First-principles data

- rhombohedral GeCrTe3 [R-3, No. 148], two-dimensional structure, 2-layer: LDA electron affinity 4.8 eV
- NiSnBr6 [R3], sheet, 1 layer: PBEsol electron affinity 5.2 eV
- AgInTe2 [R3m], (11-20) surface, 4.7 Å film: PBE electron affinity 3.9 eV
- (010)-oriented monoclinic ordered Sn0.5Si0.5O2 surface [Pc, No. 7], thickness t = 5.3 Å: r2SCAN electron affinity 5.4 eV
- InAlP2, (11-20) film, about 8 Å thick ({110} on the underlying cubic axes), with Sb for the outermost P: WC electron affinity 3.8 eV
- Sr2HfZrO6 [I4/m], (100) surface, 8.7 Å film: PBE electron affinity 2.2 eV
- 1T-HfS2, two-dimensional structure, 3-layer: LDA electron affinity 5.6 eV
- monoclinic ordered W0.5Mo0.5S1.5Se0.5 [Pm, No. 6], two-dimensional structure, 1 ML: PBE+rVV10L (remark: doubtful) electron affinity 4.2 eV
- monoclinic Pb3SnO4 [Pm, No. 6], two-dimensional structure, 1 ML: rev-vdW-DF2 (remark: doubtful) electron affinity 2.8 eV
- RbBr [Pm-3m], (110) surface, 22.4 Å film: LDA electron affinity 1.7 eV
- (010)-oriented monoclinic Li2ScBiS4 surface [C2/m, No. 12], thickness t = 5.7 Å: LDA electron affinity 4.3 eV
- SnS2, two-dimensional structure: PBEsol electron affinity 5.2 eV
- MgTa2O6 [P42/mnm], (001) surface, 4.6 Å film: PBE electron affinity 5.7 eV
- Bi3SbTe6 [Cm], sheet, 1 layer: PBEsol+D3(BJ) electron affinity 4.4 eV
- (001)-oriented orthorhombic Sc2AlN3 surface [Cmcm, No. 63], thickness t = 8.7 Å: HSE06 electron affinity 2.3 eV
- ZnSe, (110) film, about 8 Å thick, with O for the outermost Se: HSE06 electron affinity 4.4 eV
- (11-20)-oriented trigonal ordered In0.75Al0.25P surface [P3m1, No. 156], thickness t = 4.1 Å: PBEsol electron affinity 3.7 eV
- (100)-oriented orthorhombic InAl2P3 surface [Imm2, No. 44], thickness t = 7.9 Å: PBEsol electron affinity 4.3 eV
- (100)-oriented tetragonal ordered Si0.5Ge0.5 surface [I-4m2, No. 119], hydrogen-terminated film, 5.9 Å thick: PBEsol electron affinity 3.3 eV
- MgCdS2 [P3m1], (11-20) surface, 6.1 Å film: PBEsol electron affinity 3.6 eV
- (010)-oriented monoclinic ordered GeS0.5Te0.5 surface [Cm, No. 8], thickness t = 8.1 Å: revPBE electron affinity 3.7 eV
- (010)-oriented monoclinic Cu2GeSe3 surface [Cc, No. 9], thickness t = 11.9 Å: r2SCAN+D3(BJ)-ATM electron affinity 4.6 eV
- (110)-oriented cubic CsI surface [Fm-3m, No. 225], thickness t = 10.8 Å: LDA electron affinity 2.0 eV [measured: CsI (Pm-3m): electron affinity = 0.1 eV]
- (100)-oriented tetragonal AlVO4 surface [I-4m2, No. 119], thickness t = 5.5 Å: LDA electron affinity 7.0 eV